1. Ge–O scission in GeH3-OH by HF2⁻(aq), extra explicit waters: 3, etchant: 1 M, mechanism: associative: LC-ωPBE-D3(BJ)/SMD//B3LYP-D4 (remark: this method missed its lab check; rough, as its top isn't a saddle) Gibbs energy barrier at 25 °C (largest rise from the reactants or any minimum reached first) 56.3 kJ/mol, log10 of the Eyring rate per bond in s⁻¹ (25 °C, 1 mol/L of etchant) 2.9
2. the aqueous cleavage of the Si-H bond of Si(GeH3)2(OH)-H (a cluster model of SiGe) by OH⁻, 3 further explicit waters, etchant at 1 mol/L, associative path: ωB97M-V/SMD//B3LYP-D4 (remark: this method missed its lab check) Gibbs energy barrier at 25 °C (largest rise from the reactants or any minimum reached first) 57.9 kJ/mol, log10 of the Eyring rate per bond in s⁻¹ (25 °C, 1 mol/L of etchant) 2.7, log10 of the second-order Eyring rate constant per bond in L mol⁻¹ s⁻¹ (25 °C, dilute limit) 5.3
3. HF-assisted Si-O hydrolysis step in aqueous etching of SiO2 (modeled by the Si(OSiH3)2(OH)-OSiH3 cluster), extra explicit waters: 3, etchant: 1 M, mechanism: associative: r2SCAN-D4/SMD//B3LYP-D4 (remark: this method missed its lab check) Gibbs energy barrier at 25 °C (largest rise from the reactants or any minimum reached first) 75.7 kJ/mol, log10 of the Eyring rate per bond in s⁻¹ (25 °C, 1 mol/L of etchant) -0.5
4. H3PO4-assisted Si-O hydrolysis step in aqueous etching of SiO2 (modeled by the Si(OSiH3)(OH)2-OSiH3 cluster), 3 additional explicit waters, etchant concentration 1 mol/L, associative mechanism, alternative to the lowest-energy path located: ωB97M-V/C-PCM//B3LYP-D4 (remark: this method missed its lab check) Gibbs energy barrier at 25 °C (largest rise from the reactants or any minimum reached first) 98.5 kJ/mol
5. aqueous-phase scission of the aluminum–oxygen bond in Al(OH)2(H2O)-OAl(OH)2(H2O) (a molecular model for Al2O3) by the OH⁻ ion, reactants plus 3 explicit H2O, etchant conc. 1 M, hydrolysis route: ωB97M-V/SMD//B3LYP-D4 (remark: this method missed its lab check; the metal has fewer neighbors than in many solids, so may react far more easily than its film; the metal may hold too few waters; ωB97M-V's barriers on metals are below measured ones; forms with a further bridge, which can be much lower, were left out) Gibbs energy barrier at 25 °C (largest rise from the reactants or any minimum reached first) 28.9 kJ/mol, log10 of the Eyring rate per bond in s⁻¹ (25 °C, 1 mol/L of etchant) 7.7
6. aqueous etch step in which water, assisted by H3PO4, cleaves the Si-Si bond of the Si cluster model Si(SiH3)(OH)2-SiH3, 3 additional explicit waters, etchant concentration 1 mol/L, associative mechanism, alternative to the lowest-energy path located: ωB97M-V/C-PCM//B3LYP-D4 (remark: this method missed its lab check) Gibbs energy barrier at 25 °C (largest rise from the reactants or any minimum reached first) 100.7 kJ/mol
7. Si-O bond breaking by aqueous F⁻/NH4⁺ etchant in the Si(CH3)3-OSiH3 cluster model of low-k carbon-doped oxide, with 3 extra water molecules treated explicitly, 1 mol L⁻¹ preassembled etchant, via an associative pathway: r2SCAN-D4/SMD//B3LYP-D4 (remark: this method missed its lab check) Gibbs energy barrier at 25 °C (largest rise from the reactants or any minimum reached first) 84.0 kJ/mol, log10 of the Eyring rate per bond in s⁻¹ (25 °C, 1 mol/L of preassociated etchant) -1.9
8. Si-O cleavage by aqueous acetic acid in a Si(OH)2F-OSiH3 cluster representing SiO2, extra explicit waters: 3, etchant: 1 M, mechanism: associative: ωB97M-V/SMD//B3LYP-D4 (remark: this method missed its lab check) Gibbs energy barrier at 25 °C (largest rise from the reactants or any minimum reached first) 76.7 kJ/mol, log10 of the Eyring rate per bond in s⁻¹ (25 °C, 1 mol/L of etchant) -0.6, log10 of the second-order Eyring rate constant per bond in L mol⁻¹ s⁻¹ (25 °C, dilute limit) -0.6
9. Si nitride Si-N scission by H3PO4 (SiF3-NH2 cluster, aqueous phase), 3 additional explicit waters, etchant concentration 1 mol/L, associative mechanism, alternative to the lowest-energy path located: ωB97M-V/C-PCM//B3LYP-D4 (remark: this method missed its lab check; rough, as a constrained structure stands in for a saddle; ωB97M-V's Si-N barriers are far below those from measured etch rates) Gibbs energy barrier at 25 °C (largest rise from the reactants or any minimum reached first) 84.5 kJ/mol
10. aqueous cleavage of the Si-O bond of Si(OH)2-O in the ring Si(OH)2O(SiH2O)3 (a cluster model of SiO2) by HF with H3O⁺, with 3 extra water molecules treated explicitly, 1 mol L⁻¹ preassembled etchant, via an associative pathway: LC-ωPBE-D3(BJ)/SMD//B3LYP-D4 (remark: this method missed its lab check) Gibbs energy barrier at 25 °C (largest rise from the reactants or any minimum reached first) 64.7 kJ/mol, log10 of the Eyring rate per bond in s⁻¹ (25 °C, 1 mol/L of preassociated etchant) 1.5
11. the aqueous cleavage of the Si-H bond of SiH(SiH3)2-H (a cluster model of silicon) by HF with H3O⁺, 3 further explicit waters, etchant at 1 mol/L, its parts already together, direct path with no adduct: ωB97M-V/C-PCM//B3LYP-D4 (remark: this method missed its lab check) Gibbs energy barrier at 25 °C (largest rise from the reactants or any minimum reached first) 112.0 kJ/mol, log10 of the Eyring rate per bond in s⁻¹ (25 °C, 1 mol/L of preassociated etchant) -6.8
12. Ga–O bond cleavage in the gallium silicate cluster model [Ga(OH)3–OSi(OH)3]⁻ by aqueous H3PO4, with 3 extra explicit water molecules and 1 M etchant, route where the new group first attaches to the metal: ωB97M-V/SMD//B3LYP-D4 (remark: this method missed its lab check; the metal has fewer neighbors than in many solids, so may react far more easily than its film; the metal may hold too few waters; ωB97M-V's barriers on metals are below measured ones; forms with a further bridge, which can be much lower, were left out) Gibbs energy barrier at 25 °C (largest rise from the reactants or any minimum reached first) 31.0 kJ/mol, log10 of the Eyring rate per bond in s⁻¹ (25 °C, 1 mol/L of etchant) 7.4